Ta2V3Si (space group P63/mmc) / r²SCAN with the coupling to phonons / electronic heat capacity coefficient γ_el (r2SCAN functional): 21.92 mJ/(mol K²)